First-principles data

Compound	Space group	System	Theory	Remark	Result
BaMgGe	P2<sub>1</sub>3	-	vdW-DF-C09	doubtful: it includes the strain energy of another functional's geometry	formation energy from the elements -0.56 eV atom⁻¹
Ti5RhPd4	P4/mmm	(101) surface, 8.4 Å film	HSE06	-	D(E) averaged from about 0.2 eV below to about 0.2 eV above E<sub>F</sub> 0.605 states/eV per atom
Sc<sub>2</sub>ZrNiCu<sub>2</sub>Al<sub>3</sub>	Amm2	neutral Zr on the Cu site (ZrCu), supercell of 36 atoms	r2SCAN	-	D(E) averaged from about 0.4 eV below to about 0.4 eV above E<sub>F</sub> 0.652 states/eV per atom
Sc<sub>2</sub>ZrIr<sub>9</sub>	P4/mmm	neutral Ir on the Sc site (IrSc), 24-atom supercell, elemental reference states	r2SCAN	-	formation energy E<sub>f</sub> 2.28 eV
Mn<sub>2</sub>Fe<sub>2</sub>Pt<sub>4</sub>Ni<sub>5</sub>	Cm	-	PBEsol	-	D(E) averaged from about 0.4 eV below to about 0.4 eV above E<sub>F</sub> 0.954 states/eV per atom; spin polarization ratio near the Fermi energy -12.48 %; maximum spin magnetic moment on a single atom 3.274 μB; enthalpy of mixing ΔH<sub>mix</sub> from the I4/m end members Fe<sub>4</sub>Pt<sub>4</sub>Ni<sub>5</sub> and Mn<sub>4</sub>Pt<sub>4</sub>Ni<sub>5</sub> -0.301 meV/atom
Zr5InPb3	P63/mcm	Cd substituting for In, 1 in 4	r²SCAN+SOC	-	D(E) averaged from about 0.4 eV below to about 0.4 eV above E<sub>F</sub> 0.665 states/eV per atom
Pd<sub>2</sub>Ge	P31m	-	AM05	-	D(E) averaged from about 0.4 eV below to about 0.4 eV above E<sub>F</sub> 0.240 states/eV per atom
Sn<sub>2</sub>ZnO<sub>3</sub>	Pmmn	-	HISS	-	calculated electronic band gap 1.77 eV
MgScPd5Pt	I212121	-	r²SCAN+SOC	doubtful: it includes the strain energy of another functional's geometry	formation energy from the elements -0.70 eV atom⁻¹
CrB-type manganese monoboride	-	Ni-on-Mn substitution (NiMn), 1/12 substitution	r2SCAN	-	substitution energy E<sub>sub</sub> 0.72 eV
(010)-oriented Ag<sub>2</sub>In surface	Pnma	d<sub>slab</sub> = 6.3 Å	r2SCAN	-	calculated electronic band gap 0.00 eV
BaPdZnAl	R3m	neutral Pd on the Al site (PdAl), 32-atom supercell, elemental reference states	PBEsol	-	formation energy E<sub>f</sub> 0.03 eV
Ru4FeIr4	I4/mmm	(101) surface, 3.4 Å film	PBEsol	-	D(E) averaged from about 0.2 eV below to about 0.2 eV above E<sub>F</sub> 1.684 states/eV per atom; spin polarization ratio near the Fermi energy -13.19 %; maximum spin magnetic moment on a single atom 2.712 μB
(110)-oriented TaCoCuAl surface	P4mm	d<sub>slab</sub> = 6.0 Å	PBEsol	-	work function φ 4.52 eV
Y<sub>9</sub>Zn<sub>2</sub>Ga	Cmmm	-	r2SCAN	-	density ρ 4.882 g/cm^3; average nearest-neighbour interatomic distance 3.189 Å; cell length a 5.044 Å; cell parameter along the b axis 15.16 Å; cell parameter along the c axis 8.904 Å; average nearest-neighbor distance around Zn (CN = 8) 3.082 Å
Sr2Pd2Bi3	C2/m	-	r2SCAN	-	average volume per atom 27.8 Å³/atom
Sn3Si5Ge8	R3m	P substituting for Ge (site 4 of 8), 12.5% P	r2SCAN	-	cell length a 4.087 Å; cell parameter along the c axis 78.46 Å; average nearest-neighbor distance at the 4-coordinate dopant site 2.369 Å; volumetric strain based on volume per atom -1.359 %
AgCu<sub>2</sub>GaS<sub>4</sub>	Pmn2<sub>1</sub>	neutral Ag on the Ga site (AgGa), supercell of 32 atoms	HSE06	-	D(E) averaged from about 0.4 eV below to about 0.4 eV above E<sub>F</sub> 0.514 states/eV per atom
(001)-oriented thulium antimonide surface	Fm-3m	d<sub>slab</sub> = 12.2 Å	PBEsol+U+SOC	doubtful: it includes the strain energy of another functional's geometry	surface energy 0.86 J/m2
BaCoSO	P2<sub>1</sub>/m	As-on-S substitution (AsS), 1/8 substitution	r²SCAN+rVV10	-	net spin magnetic moment per cell 1 μB; maximum spin magnetic moment on a single atom 2.366 μB
RuAgBi<sub>2</sub>O<sub>6</sub>	R3	neutral Bi vacancy (VBi) (site 2 of 2), supercell of 30 atoms	PBEsol+DMFT	-	largest screened d-shell local moment in the paramagnetic phase 1.696 μB; max. d-shell μ<sub>inst</sub> 2.250 μB
Ga6N2P3As	Cm	-	HSE06	-	calculated electronic band gap 0.37 eV
(100)-oriented UCuBi<sub>2</sub> surface	P4/nmm	d<sub>slab</sub> = 6.8 Å	mTASK	not the ground state	net magnetization 0.71 μ_B/atom
Na<sub>5</sub>HCl<sub>4</sub>	C2/m	-	SevenNet-0+D3(BJ) (machine-learned potential)	-	formation energy from the elements -1.63 eV atom⁻¹